First-principles data

Ru(0001) slab with an ordered (2×2) overlayer of O adatoms in threefold hcp positions (¼ monolayer), C atom (bonded to O and S, and to 3 Ru of the surface) of intact adsorbed COS, surface concentration Γ = 0.99 nm⁻² by PBEsol ΔSCF on r2SCAN+rVV10 geometries (remark: not checked against measurements; partly dissociated, with a bond stretched by over 18%; at best metastable, as a reacted form is lower) → core-level C 1s binding-energy shift (relative to C bonded to O and S in gaseous COS, after adding the adsorbate-free surface's work function) -4.24 eV
(101)-oriented α-cristobalite SiO2 with a single-silanol surface concentration of 4.9 × 10¹⁴ cm⁻², C atom (in C7H19HfN2O; bonded to 3 H and N; 3.9 Å above the adsorbate-free surface's top heavy atom) of the adsorbed product of the step O-Hf(NEtMe)3* + MeOH → O-Hf(NEtMe)2(OMe)* + HNEtMe (earlier: Hf(NEtMe)4 binds at O-H and loses NEtMe as HNEtMe), surface concentration Γ = 0.61 nm⁻² by r2SCAN ΔSCF on r2SCAN+rVV10 geometries (remark: not checked against measurements; the product may have lower forms) → core-level C 1s binding-energy shift (relative to C bonded to 3 H and N in gaseous Hf(NEtMe)4) -0.16 eV, initial-state part of the C 1s shift (relative to C bonded to 3 H and N in gaseous Hf(NEtMe)4) 0.19 eV, final-state (screening) part of the C 1s shift (relative to C bonded to 3 H and N in gaseous Hf(NEtMe)4) -0.35 eV
Mo(110) (clean surface), C atom (bonded to H and 2 C; one of 2 alike) of intact adsorbed MgCp2, surface concentration Γ = 0.89 nm⁻² by r2SCAN ΔSCF on r2SCAN+rVV10 geometries (remark: not checked against measurements; partly dissociated, with a bond stretched by over 18%) → core-level C 1s binding-energy shift (relative to C bonded to H, 2 C and Mg in gaseous MgCp2, after adding the adsorbate-free surface's work function) -1.02 eV, initial-state part of the C 1s shift (relative to C bonded to H, 2 C and Mg in gaseous MgCp2, after adding the adsorbate-free surface's work function) 1.63 eV, final-state (screening) part of the C 1s shift (relative to C bonded to H, 2 C and Mg in gaseous MgCp2, after adding the adsorbate-free surface's work function) -2.65 eV
clean m-HfO2(-111), C atom (bonded to 3 H and C; one of 2 alike) of intact adsorbed Ru(EtCp)2, surface concentration Γ = 0.76 nm⁻² by PBEsol ΔSCF on r2SCAN+rVV10 geometries (remark: not checked against measurements) → core-level C 1s binding-energy shift (relative to C bonded to 3 H and C in gaseous Ru(EtCp)2) -0.03 eV